DFT results

| formula | method | remark | result |
|---|---|---|---|
| bilayer with HfS2 on top of MoSi2N4 | r2SCAN+rVV10 | - | binding energy 16.78 meV/Å²; spacing 3.298 Å; interface dipole 0.102 eV |
| tetragonal Mo5Si3(100) on a SiC(100) [F-43m] substrate | r2SCAN+rVV10 with HSE06 band edges | this method failed a lab check: a barrier's change between two metals on one substrate | electron barrier 0.46 eV; hole barrier 1.76 eV |
| crystalline Zr3TiN4 on amorphous HfO2 with 4.5 O/nm² between them | r2SCAN | a learned potential made the glass | work function of the parted electrode 5.338 eV |
| Si(111) covered by HfSi2, with segregated Zr | r2SCAN | - | interface energy 0.67 J/m² |
| InAlP2(110) covered by NbCr2 | r2SCAN with HSE06 band edges | this method failed its lab check | electron barrier 0.87 eV; hole barrier 1.36 eV |
| monolayer MoS2 on NbSe2 | r2SCAN+rVV10 with HSE06 band edges | this method failed a lab check: a barrier's change between two contacts, against spectra | electron barrier 1.40 eV; hole barrier 0.678 eV |
| sillenite-type Bi12GeO20(100)/HfO2(001) [Pbca] | r2SCAN+rVV10 with HSE06 band edges | - | valence offset (film less substrate) 1.10 eV |
| orthorhombic Sr3Sn2O7(100)/orthorhombic perovskite BaTiO3(100) | r2SCAN+rVV10 with HSE06 band edges | - | valence offset (film less substrate) -0.37 eV; conduction offset (film less substrate) 0.25 eV |
| amorphous-SiO2/mostly crystalline HfO2 interface with an oxide layer of Mg and Tm in a 50:50 ratio at a dose of 3.6×10¹⁴ cations per cm² | r2SCAN with HSE06's opening | a learned potential made the glass; this method failed its lab check; 4f levels left out | calculated slab gap 4.978 eV |
| In0.625Al0.25Ga0.125P/In0.75Al0.25As0.8125P0.1875 heterostructure, pseudomorphic on InP(001) | HSE06 with spin–orbit coupling | - | electron barrier from the first layer into the second -0.384 eV; hole barrier from the first layer into the second -0.288 eV; calculated first layer's gap 1.729 eV; calculated second layer's gap 1.058 eV |
| ZnS(110) covered by MgCu2 | r2SCAN with HSE06 band edges | this method failed its lab check | electron barrier 1.39 eV; hole barrier 1.97 eV |
| trigonal SrMg2Bi2(0001)/cubic Rb2Se(111) | r2SCAN+rVV10 with HSE06 band edges | - | valence offset (film less substrate) 1.91 eV; conduction offset (film less substrate) -0.15 eV |